Task: estimate the HSE06 result for orthorhombic LiCuZnHfS4 [P222, orthorhombic] (+1% uniaxial deformation along [010]).
Answer: distance from lithium to the furthest atom in its first coordination sphere 2.405 Å and mean transverse normal strain -0.355 %

Task: estimate the r2SCAN result for triclinic MgIn7La4Pt2Li2 [P1, triclinic].
Answer: distance from lithium to the furthest atom in its first coordination sphere 3.377 Å

Q: What does r2SCAN give for monoclinic Li4CdN2 [C2/m, monoclinic] ((0001)-plane biaxial strain: -2.4%)?
A: The distance from lithium to the furthest atom in its first coordination sphere is 2.447 Å and the strain perpendicular to the (0001) plane is 0.621 %.

Q: What does r2SCAN give for monoclinic Cu4LiAl [C2/m, monoclinic] (+1% uniaxial deformation along [001])?
A: The distance from lithium to the furthest atom in its first coordination sphere is 2.648 Å and the mean transverse normal strain is -0.342 %.

Q: What does r2SCAN give for LiCoN [Pmn21] (+1.5% biaxial strain in the (010) plane)?
A: The distance from lithium to the furthest atom in its first coordination sphere is 2.004 Å and the strain perpendicular to the (010) plane is -1.188 %.

Task: estimate the r2SCAN result for LiMgCu12Al2 [Imm2] (+1.6% biaxial strain in the (010) plane).
Answer: distance from lithium to the furthest atom in its first coordination sphere 2.624 Å and strain perpendicular to the (010) plane -0.858 %

Q: What does HSE06+D3 give for LiCdI3 [C2/m] (-1.6% uniaxial strain along [100])?
A: The distance from lithium to the furthest atom in its first coordination sphere is 3.080 Å.

Q: What does r2SCAN give for orthorhombic LiTaS3 [Pnma, orthorhombic]?
A: The distance from lithium to the furthest atom in its first coordination sphere is 2.490 Å.

Task: estimate the HSE06 result for anticotunnite lithium oxide ((100)-plane biaxial strain: +3%).
Answer: distance from lithium to the furthest atom in its first coordination sphere 2.037 Å and strain perpendicular to the (100) plane -0.828 %

Q: What does r2SCAN give for CsRbLi2Br4 [Imm2]?
A: The distance from lithium to the furthest atom in its first coordination sphere is 2.612 Å.